When gold gallium antimonide (AuGaSb) (P$\bar{1}$) is calculated with r²SCAN, the interband ε2 (3 eV) is 12 and the interband ε2 (5 eV) is 4.2.